Computed values

Crystal, Symmetry, Case, Theory, Remark, Result
alpha-cristobalite SiO2 (101) surface carrying 4.9 × 10¹⁴ single silanols/cm², -, "band of the O-H stretch of OH bonded to Hf (the 2nd highest in wavenumber of 3 such; one mode per cell) at the reacting site before the step Hf-O-H* + InMe3 → Hf-O-InMe2* + CH4 (earlier: HfCl4 binds at O-H and loses Cl as HCl, then H2O replaces the grafted group's Cl with OH, releasing HCl (three times)), 1.6 nm² cell", PBEsol, "not checked against measurements; rough, from few k-points", "integrated IR absorption intensity per cell, summed over both in-plane polarisations 140 km/mol"
pristine a-Al2O3 after substitution of S for 2.7 O/nm², -, "reaction O(surface) + H2S(g) → S(surface) + H2O(g), 1.11 nm² cell", RPBE//r2SCAN+rVV10, "not checked against measurements; a rebuilt layer, which a real surface needn't reach; one patch of a glass that a learned potential made", mean reaction energy between zero coverage and this coverage 0.12 eV; average reaction energy from 0.9 per nm² to this coverage 0.08 eV
Si, "Fd-3m, #227", "30° Shockley partial dislocation with an Au interstitial, Burgers vector 1/6⟨112⟩, line along ⟨110⟩, glide plane (111), core structure: glide set, with its core atoms paired along the line, one defect per 15.4 Å of line", r2SCAN, this method missed its lab check, "dislocation binding energy of the defect with charge +1, positive if attractive 1.47 eV; dislocation binding energy of the defect with charge 0, positive if attractive 1.83 eV; dislocation binding energy of the defect with charge -1, positive if attractive 1.92 eV"
a-InGaZnO (In:Ga:Zn = 4:1:1), -, "In atom (bonded to 6 O; 3.97 Å from the defect) at an O vacancy with one H 4.2 Å away (charge -1; as H on metal; the missing O was bonded to 1 In and 2 Ga; the metals nearest to the vacant site are Zn at 1.7 Å, In at 1.8 Å, In at 2.3 Å, In at 2.4 Å and Ga at 3.5 Å)", r2SCAN, "not checked against measurements; a learned potential made the glass; metals trap two of the electrons, and in HSE06 such forms are almost never as stable as charge +1; without the cell's charged background, about 0.2 eV higher per unit of positive charge; with the core hole its sign may differ", initial-state ΔBE(In 1s) vs. the In mean in the defect-free film 0.14 eV; initial-state ΔBE(In 1s) vs. the same atom without the defect 0.21 eV
Si vacancy near the Si4O5N2/Si(001) interface, -, "1.0 Å into the Si from interface 1, at a site bonded to 1 O + 3 Si", HSE06, one site in one model, net spin polarization N↑ − N↓ in charge state -2 0.00 μB; smallest O-Si spacing across the vacancy for defect charge -2 1.75 Å
"O adatom on the Ni-terminated (100) facet of δ-Ni2Si, with lattice parameters b < a < c and 13.4 Si atoms per nm² preadsorbed", -, 1.05 nm² cell, RPBE//rev-vdW-DF2, the same calculation in rev-vdW-DF2 missed its lab check on clean surfaces, formation energy ΔE_f with respect to gaseous H2O and H2 -1.07 eV; change in E_ads with respect to the pristine surface (positive = less strongly bound) -1.12 eV
bimolecular gas-phase exchange NiCl2 + SiH(CH3)3 → NiHCl + SiCl(CH3)3, -, -, transition-state theory with Eckart tunneling on PW6B95-D3(BJ)//ωB97X-D3(BJ), not checked against measurements, log10(k_∞/cm³ molecule⁻¹ s⁻¹) at 100 °C -18.3; log10(k_∞/cm³ molecule⁻¹ s⁻¹) at 200 °C -17.3; log10(k_∞/cm³ molecule⁻¹ s⁻¹) at 300 °C -16.7; log10(k_∞/cm³ molecule⁻¹ s⁻¹) at 400 °C -16.2
4H-SiC, -, "Ir_i center, 4H polytype, charge 0, spin 1/2, about C1 symmetry, nucleus: C with 4 Si at 1.82 to 2.06 Å and 1 Ir at 2.15 Å, 3.36 Å from the atom with the most spin", r2SCAN on HSE06 geometries, -, N↑ − N↓ in the atom's Voronoi cell 0.063 electrons